First-principles data

crystal & symmetry & case & theory & remark & binding energy (positive if they attract) [eV] \\
\hline
Cu & Fm-3m & substitutional Mn-Ti pair (both on Cu sites), AFM pair configuration, d = 2.67 Å vs 2.53 Å on the ideal lattice, 4 host neighbors in common, 108-site cell & RPBE on rescaled r2SCAN geometries & the same calculation in r2SCAN missed its lab check on indium's pairs in Cu and Ag & -0.014 \\
RuAl & Pm-3m & C-C pair (interstitial C), CsCl type structure, 108-site supercell, 5.24 Å apart, sharing no host neighbours, each C beside 2 Al and 4 Ru & r2SCAN & not checked against measurements & -0.052 \\
elemental ruthenium & P6_3/mmc & defect pair of aluminum and off-center chlorine, each replacing one ruthenium atom,, 96-site supercell, 3.08 Å apart, on lattice sites 2.65 Å apart, sharing no host neighbours, Cl beside 3 Ru & RPBE on rescaled r2SCAN geometries & the same calculation in r2SCAN missed its lab check on indium's pairs in Cu and Ag; may include binding to the vacancy beside Cl; the interaction reaches far, so further shells and periodic images may matter & 0.226 \\
Mo & Im-3m & C-H interstitial pair, 108-site cell, pair separation 2.43 Å, 2 common host neighbours, C with 6 and H with 4 Mo neighbours & RPBE on rescaled r2SCAN geometries & not checked against measurements; the interaction reaches far, so further shells and periodic images may matter & -0.002 \\